Computed values

Na7AgTe4 [P-43m] | HSE06 | calculated band gap: 2.44 eV
Be3CdPo4 [I-42m] | r²SCAN | volume: 28.2 Å³/atom